According to DFT (r2SCAN), zirconium titanium niobium nitride (ZrTi₃NbN₅) (I4mm) ((001) biaxial strain, ε = -1.2%) has a strain normal to the (001) plane of 0.564 %. At the DFT (PBE) level, CrNi3Ge2 (Pnma) shows a net magnetic moment of 0.0 μB per atom. According to DFT (PBEsol), InGaAsSb (Pmm2) (remark: doubtful: it includes the strain energy of another functional's geometry) has a formation energy of -0.1 eV per atom. At the PBE+U level, copper iron vanadium oxide (CuFeV₄O₁₂) (C2) shows a lattice constant a of 10.09 Å, a lattice constant b of 9.041 Å, a lattice constant c of 5.920 Å and a β of the conventional cell of 110.2 °. At the PBE+D3(BJ) level, AlBNP (P-6m2) (uniaxial strain ε = +1% along [11-20]) shows an energy relative to the unstrained cell of 1.638 meV/atom and a uniaxial stress, positive in tension of 3.797 GPa. At the PBE+U level, Ba3LuCrO6 (R-3c) shows a theoretical gap between filled and empty bands at the mesh's k-points, which can be wider than the band gap (0 if under 0.1 eV) of 3.38 eV. At the SCAN level, HfTi3N2 (Amm2) shows a theoretical band gap of 0.0 eV. According to HSE06@PBE, zinc blende SnC (F-43m) has a theoretical smallest direct gap of 1.329 eV.